SrIrNiZn [R3m], (11-20) surface, 6.3 Å film by r2SCAN meta-GGA -> E_surf 1.4 J m⁻²
Al3As2InNP [Pmm2, #25] by HSE06 hybrid DFT -> computed bandgap energy 1.0 eV